Crystal & Symmetry & Method & Remark & Energy relative to the Pm structure [meV/atom] \\
\hline
zinc blende SiGe & F-43m & PBE & doubtful: it includes the strain energy of another functional's geometry & 9.01 \\